DFT results

When the (100) facet of La2Se2S (space group Cmc2_1) (top layer La2Se2S, then La2Se2S, from the bulk band edges) is calculated with DFT-HSE06, the electron affinity is 2.9 eV.